Computed values

* CoSc2Ba2O6 (Fmmm, #69): PBE+U net magnetic moment μ 0.3 μ_B/atom
* PbTiPBr, sheet, constrained to the ZrPbPBr lattice: HSE06 hybrid DFT net magnetic moment μ 0.3 μ_B/atom
* Li6TiCr2F18 (P-3m1): PBE+U net magnetic moment μ 0.1 μ_B/atom
* As2FeGaO6 (R3, #146), constrained to the Sb2FeGaO6 lattice: DFT (PBEsol) net magnetic moment μ 0.5 μ_B/atom
* FeTl3F6 (Fm-3m, #225): PBE+U net magnetic moment μ 0.0 μ_B/atom
* CoRu3 (Pmm2, #25): WC net magnetic moment μ 0.1 μ_B/atom
* Co (Fm-3m, #225): DFT (PBE) net magnetic moment μ 1.6 μ_B/atom [observed: saturation moment per atom 1.7 μB (close-packed cubic)]
* FeCo2Ni (P4/mmm): vdW-DF-C09 net magnetic moment μ 1.6 μ_B/atom
* CdCl2-type NiCl2 (R-3m, #166), under biaxial strain of -1.5% in the (0001) plane: r2SCAN meta-GGA net magnetic moment μ 0.7 μ_B/atom
* NiCo4Ru5 (P4/mmm, #123): r²SCAN+rVV10 net magnetic moment μ 1.3 μ_B/atom
* CoK2Se2 (Ibam, #72), FM ordering: RPBE net magnetic moment μ 0.6 μ_B/atom
* GaMn3N (Pm-3m, #221), +1.5% (001) biaxial strain, out-of-plane dimension fixed: DFT (PBEsol) net magnetic moment μ 0.6 μ_B/atom
* Mn2Se3 (R-3c, #167), constrained to the Mn2S3 lattice: DFT (PBEsol) net magnetic moment μ 0.0 μ_B/atom
* β-FeB, FM ordering: DFT (PBE) net magnetic moment μ 0.6 μ_B/atom [observed: FeB (FeB type, Pnma): saturation moment per atom 0.56 μB (bulk magnetic measurements)]
* CuCoTi6 (P-6m2, #187): DFT (PBE) net magnetic moment μ 0.0 μ_B/atom
* FeCo2Pt (Fm-3m): DFT-LDA net magnetic moment μ 1.6 μ_B/atom
* Sn4AgAu2Co (P2/m, #10), +0.5% uniaxial strain parallel to [010]: DFT (PBEsol) net magnetic moment μ 0.0 μ_B/atom
* Ru2LaKS6 (P4/mmm, #123): vdW-DF-cx (remark: doubtful) net magnetic moment μ 0.2 μ_B/atom
* Pd5PtFeMn (Pmmm, #47): DFT-LDA net magnetic moment μ 1.1 μ_B/atom
* HfTiNbVN4 (P2/m), on the lattice of HfTiTaNbN4: DFT (PBEsol) net magnetic moment μ 0.1 μ_B/atom
* Sr3Co4Ga4 (I-43m): DFT (PBE) net magnetic moment μ 0.1 μ_B/atom
* ZnCuO2 (P3m1, #156): DFT (PBE) net magnetic moment μ 0.2 μ_B/atom
* Co4N (Pm-3m, #221), FM ordering: DFT (PBE) net magnetic moment μ 1.2 μ_B/atom
* trigonal FePO4, -1.5% (11-20) biaxial strain, out-of-plane dimension fixed: DFT (PBEsol) (remark: not the ground state) net magnetic moment μ 0.8 μ_B/atom